1. bare (111) face of copper, trichloro(cyclopentadienyl)hafnium adsorbed on a full inhibitor layer of acetylacetone (enol) (bound by Hacac → C5H7O2* + ½ H2; 2.7 per nm²), 1.48 nm² surface unit cell, gas-phase pressure of 10 Pa: transition-state theory on r2SCAN+rVV10 (remark: not checked against measurements; it binds more strongly between the inhibitors; rates may be too high at low temperature; the inhibitors move aside, over an unknown barrier; with estimated vibrations) log10 of the equilibrium site occupancy (fraction of sites) by the intact molecule at 250 °C, neglecting reactions -5.7